Computed values

HSE06 gives FeCo3Au3 (Cm) (remark: doubtful: it includes the strain energy of another functional's geometry) a formation energy of 0.0 eV/atom.
r2SCAN gives SnW5 (No. 65) a formation energy of 0.4 eV/atom.
HSE06 gives RuTiZrCa3O9 (No. 38) (remark: doubtful: it includes the strain energy of another functional's geometry) a formation energy of -2.7 eV/atom.
PBEsol gives Ni4PtWSi6 (No. 99) a formation energy of -0.5 eV/atom.
SevenNet-l3i5 (machine-learned potential) gives CdZnCo4Mg6Si4 (No. 8) a formation energy of -0.2 eV/atom.
r2SCAN predicts that CrSO4 (No. 15) has a formation energy of -1.7 eV/atom.
MACE-MPA-0 (machine-learned potential) gives Ru2N (No. 141) a formation energy of 0.5 eV/atom.
PET-MAD-S 1.6 (machine-learned potential) gives AlNbF3 (No. 221) a formation energy of -1.7 eV/atom.
HSE06 gives SnHf3C4 (No. 6) (remark: doubtful: it includes the strain energy of another functional's geometry) a formation energy of 0.2 eV/atom.
PBEsol predicts that RuNi3Cu2 (P3m1) has a formation energy of 0.1 eV/atom.
MACE-MPA-0 (machine-learned potential) gives BiTiSr2Se6 (No. 148) a formation energy of -1.1 eV/atom.
SevenNet-0 (machine-learned potential) predicts that In2AgLiSe4 (No. 39) has a formation energy of -0.6 eV/atom.
r2SCAN predicts that SnTiSe4O12 (No. 2) has a formation energy of -1.4 eV/atom.
HSE06 predicts that CrTiZr4N6 (No. 12) has a formation energy of -1.4 eV/atom.
PET-OMat-S (machine-learned potential) predicts that SnCd3Se4 (No. 121) has a formation energy of -0.5 eV/atom.
N12 predicts that InCuSe2 (No. 46) (chemically ordered, Ima2) (remark: doubtful: it includes the strain energy of another functional's geometry) has a formation energy of -0.4 eV/atom. Measurements on InCuSe2 (I-42d) find a formation enthalpy of -200 kJ/mol, or -0.52 eV/atom.
r2SCAN gives Co4Pt5Cu (P4/mmm) a formation energy of -0.2 eV/atom.
rev-vdW-DF2 gives Pt2HfS2Se4 (No. 164) a formation energy of -0.8 eV/atom.
SevenNet-l3i5 (machine-learned potential) predicts that Cu2CrBr6 (R3) (remark: doubtful: it includes the strain energy of another functional's geometry) has a formation energy of -0.6 eV/atom.
PET-OMat-S (machine-learned potential) predicts that Al3Ag4La (No. 166) has a formation energy of -0.2 eV/atom.
r2SCAN predicts that NbZr4N4 (No. 87) has a formation energy of -1.7 eV/atom.
HSE06 gives AuAlNb6 (No. 200) (remark: doubtful: it includes the strain energy of another functional's geometry) a formation energy of -0.2 eV/atom.
MACE-MPA-0 (machine-learned potential) gives Ru3Ge (No. 194) a formation energy of 0.1 eV/atom.
r2SCAN predicts that RhIrSc3Ge (No. 139) has a formation energy of -1.0 eV/atom.
r2SCAN gives AgInCa2Te4 (No. 10) a formation energy of -1.0 eV/atom.
PBEsol predicts that Al5N3As2 (No. 160) has a formation energy of -0.7 eV/atom.
HSE06 predicts that Hf2Ir3CuSi4 (P-4m2) has a formation energy of -0.8 eV/atom.
vdW-DF predicts that NaNi2AlSe4 (I-42m) has a formation energy of -0.5 eV/atom.
r2SCAN+rVV10 predicts that CdSn2S3 (No. 139) has a formation energy of -0.6 eV/atom.
SevenNet-l3i5 (machine-learned potential) gives WCoGe (Pnma) (remark: doubtful: it relaxed to a cell whose proportions differ from the given one's by over 8%) a formation energy of -0.1 eV/atom.
MACE-MPA-0 (machine-learned potential) predicts that ZnBePb2Se4 (No. 47) has a formation energy of -0.2 eV/atom.
PET-OMAD-S (machine-learned potential) gives Cd5S2SeTe2 (No. 8) a formation energy of -0.5 eV/atom.